1. Si(100)(2×1) with 0.5 ML OH and 0.5 ML H paired on each dimer, with OH confined to one side of the row, Cl atom (bonded to Al; one of 3 alike) of intact adsorbed AlCl3, adsorbed at a surface density of 0.85 × 10¹⁴ per cm²: r2SCAN ΔSCF on r2SCAN+rVV10 geometries (remark: its lab check passed, but had no case like this) core-level Cl 2p3/2 binding energy (from the vacuum level of the adsorbate-free surface, calibrated to one measured line) 203.49 eV
2. pristine molybdenum (110) substrate, Cl atom (in Cl3W; bonded to W, and to 2 Mo of the surface; Cl-W 2.68 Å, Cl-surface Mo 2.60 to 2.68 Å) of the adsorbed product of the step WCl4* → WCl3* + Cl* (earlier: WCl5 dissociates at its bond to Cl), adsorbed at a surface density of 0.89 × 10¹⁴ per cm²: RPBE ΔSCF on r2SCAN+rVV10 geometries (remark: its lab check passed, but had no case like this; the product may have lower forms) core-level Cl 2p3/2 binding energy (from the Fermi level, calibrated to one measured line) 198.90 eV